{"formula": "β-Si3N4(0001) with 6.0 OH and 6.0 NH per nm²", "case": "etch step (*N)Si(OH)3 + H2O(g) → *NH + Si(OH)4(g) (H2O breaking the last Si-N back bond; once the site has reacted with 2 H2O), 1.50 nm² cell", "xc": "r2SCAN+rVV10", "remark": "the reference surface relaxed to a lower form; the surface is metastable, as it has a lower form", "N–H distance of the newly created bond at the product geometry [angstrom]": 1.02}